Calculated properties

[r2SCAN] Al3Ta2 in P4/m, no. 83: volume = 16.2 Å³/atom
[HSE06] CaLi2OSe in P4/mmm, no. 123: theoretical band gap = 3.72 eV
[PBEsol] InSb2Te in P-1, no. 2: lowest optical phonon at the zone centre (negative if imaginary) = 35.55 cm⁻¹
[HSE06] AlGeRe in P4/nmm, no. 129: theoretical band gap = 0.83 eV